Sc2GaAlN4 [I-4], +3% uniaxial strain along [110] by r2SCAN → static dielectric constant 11
SnGe7C2 [I-4m2], -0.75% uniaxial strain along [100] by PBEsol → energy relative to the unstrained cell 0.481 meV/atom, uniaxial stress, positive in tension -0.975 GPa